When Rb$_2$Ni$_3$S$_4$ (rubidium nickel sulfide) in #69 (ε_[010] = -1.5%, uniaxial) is calculated with DFT-PBEsol (remark: doubtful), the average high-frequency dielectric constant is 7.270 and the directionally averaged long-wavelength refractive index is 2.696.